DFT results

Cd5SnS4Te2 (P3m1) by LDA (remark: doubtful: it includes the strain energy of another functional's geometry) → energy of formation -0.43 eV/atom